Simulation summary

We ran r2SCAN-D4/SMD//B3LYP-D4 on the aqueous cleavage of the Zr-N bond of ZrF3-NH2 (a cluster model of the oxidised surface of a nitride of Zr) by HF (3 further explicit waters, etchant at 1 mol/L, a path on which the metal first binds the new group) (remark: this method missed its lab check; the change with temperature is unreliable; the metal has fewer neighbors than in many solids, so may react far more easily than its film; the metal may hold too few waters; ωB97M-V's barriers on metals are below measured ones) and found that its log10 of the Eyring rate per bond in s⁻¹ (80 °C, 1 mol/L of etchant) is 6.9.
We ran r2SCAN on substitutional Si on an Al site near the amorphous Al$_{2}$O$_{3}$/amorphous InGaZn$_{4}$O$_{7}$ interface (within a-Al$_{2}$O$_{3}$, 2.0 Å beyond interface 1, first shell of 4 O) (remark: one site in one model; shallow levels aren't counted) and found that its stable charge across the gap of amorphous InGaZn4O7 is 1 e.
When bulkward diffusion of O at C54-phase TiSi$_{2}$(131) (Si/Ti termination) (axes a < b < c, the most weakly bound atom of an adsorbed layer of 5.4 O atoms/nm² (4 per cell), with the others left on the surface, from its most stable site on the surface to that up to 2.15 Å deep) is calculated with BEEF-vdW + harmonic transition-state theory on rescaled rev-vdW-DF2 geometries and vibrations (remark: not checked against measurements; a lower route may have been missed; the saddle leads to a state with another adatom moved), the log10 of the rate constant in s⁻¹ (200 °C) is -7.2, the log10 of the rate constant in s⁻¹ (300 °C) is -3.7 and the log10 of the rate constant in s⁻¹ (400 °C) is -1.2.
We ran r2SCAN+rVV10 on the band of the symmetric N-H stretch of hydrogen-bonded NH2 bonded to Si (one mode per cell) at the reacting site after the step N-H* + Hf(NMe2)4 → N-Hf(NMe2)3* + HNMe2 on amorphous Si$_{3}$N$_{4}$ surface terminated with 4.3 NH$_{2}$ and 4.3 NH groups per nm² (cell area 1.2 nm²) (remark: such values missed their lab check in r2SCAN+rVV10; one small patch, and a learned potential made the glass; the product may have lower forms; rough for a hydrogen-bonded group) and found that its anharmonic wavenumber (Morse estimate) is 3352 cm-1.
When a C atom (in C2H3O2; bonded to 2 O and C) of reacted acetic acid (split into C2H3O2 (on La) and H (on O)) on hydroxylated hexagonal La2O3(0001), with 10.0 OH per nm² (coverage 0.83 per nm²) is calculated with PBEsol ΔSCF on r2SCAN+rVV10 geometries (remark: not checked against measurements; one of several forms of this termination; the surface is metastable, as it has a lower form; other products may be lower; a little less sure, as it converged slowly), the core-level C 1s binding-energy shift (relative to C bonded to 2 O and C in gaseous AcOH) is -2.86 eV.
We ran HSE06-D3(BJ)//r2SCAN+rVV10 with a ωB97M-V cluster correction on the etch step (*O)SiF3 + CF3(g) → *O• + SiF3(CF3)(g) (CF3• breaking the last Si-O back bond, from the Si side; once the site has reacted with 2 HF) on a-SiO$_{2}$ with 4.1 F/nm² (initial Si site coordination: 3 F at 1.56/1.57/1.57 Å + 1 O at 1.60 Å, A$_{cell}$ = 1.45 nm²) (remark: r2SCAN+rVV10 missed its lab check on barriers; a lower path may exist; one patch of a glass that a learned potential made; one site of one small amorphous model; other bonds change too; semilocal DFT tends to lower or remove radicals' barriers; the surface is metastable, as it has a lower form) and found that its reverse barrier (from the adsorbed products) is 0.83 eV and its overall barrier (largest rise from any state to a later one, desorption included) is 3.42 eV.
We ran rev-vdW-DF2 on SiH3Cl adsorbed on Si-terminated Mo3Si(110) precovered with 17.7 Mo per nm² (1.35 nm² cell) (remark: this method missed its lab check on clean surfaces; an adsorbed state may be short-lived; it may split as it lands) and found that its adsorption energy (negative if bound) is -0.84 eV.
When the ($\mathrm{S_{As}}$ + $\mathrm{Cu_{Ga}}$) complex in zinc-blende GaAs (charge state -1) is calculated with r2SCAN, the Bader charge of Ga (mean over 3 atoms 3.0 Å from the defect's centre) is 0.76 e, the Bader charge of As (mean over 3 atoms 3.0 Å from the defect's centre) is -0.59 e, the Bader charge of Ga (mean over 6 atoms 4.2 Å from the defect's centre) is 0.65 e and the Bader charge of As (mean over 3 atoms 5.0 Å from the defect's centre) is -0.67 e.
We ran r2SCAN on rutile-phase GeO$_{2}$ (space group P42/mnm) with 2.08% of the O atoms replaced by Cl (1.5×10²¹ cm⁻³) (regularly spaced neutral dopants, constrained to the pristine r2SCAN cell, no SO coupling) (remark: not checked against measurements) and found that its dopant scattering potential for electrons (rms matrix element times cell volume, between states 0.73 Å⁻¹ apart and 1.54 eV from the band edge) is 66 eV Å³.
When RuO$_{4}$/Pd(111), clean surface (molecular adsorption, coverage 0.95 nm⁻²) is calculated with r2SCAN+rVV10, the net Bader charge on the adsorbate is -0.81 e and the work function change on adsorption is 0.60 eV.
We ran HSE06 on V_O + N near the interface of a-La$_{2}$O$_{3}$ on a-SiO$_{2}$ (1.8 angstroms inside the La$_{2}$O$_{3}$ (amorphous) from interface 1) (remark: one site in one model) and found that its net spin moment (charge state +2) is 1 μB, its length of the N atom's shortest bond, to O (charge state +2) is 1.328 Å, its intrinsic atomic orbital (IAO) charge of the N atom (charge state +2) is -0.32 e and its largest Hirshfeld spin of one atom, on N (charge state +2) is 0.58 μB.
When the gas-phase abstraction MoO2(acac)2 + CH3 → MoO2(CH3C(O)CHC(CH2)O)(acac) + CH4 (acac: acetylacetonate) is calculated with PW6B95-D3(BJ)//ωB97X-D3(BJ) (remark: the same calculation in ωB97M-V missed its lab check on activation energies), the activation enthalpy at 298 K (from separated reactants, doublet path) is 22.9 kJ/mol.